Formula, Space group, System, Method, Defect formation energy of the +1 charge state for E_F at the valence band edge [eV], Defect formation energy of the -1 charge state for E_F at the valence band edge [eV]
cubic GaAl3As4, P-43m, "hydrogen interstitial, under the most favorable growth conditions for the defect", r2SCAN with HSE06 band edges, 1.11, 3.16